With r2SCAN+rVV10, we obtain for As2 Ca2 Sb1 (P4/mbm) a formation energy per atom of -0.9 eV per atom. With r2SCAN, we obtain for Au2 Cu1 Ge1 (P4/mmm) a formation energy per atom of 0.1 eV per atom. Calculations on Al1 Ta1 Zr2 (P4/mmm) with r2SCAN yield a product of resistivity and electron mean free path along the least favourable axis of 24.3 ×10⁻¹⁶ Ω m². Calculations on Ba4In2Te2S5 (P4/mbm) with r2SCAN+rVV10 yield an electron effective mass in the ab plane of 3.1 m0 and a me* along c of 2.2 m0.